* Ce$_2$H$_2$TeSe (P$\bar{3}$m1): r2SCAN cell volume per atom 20.6 Å³ per atom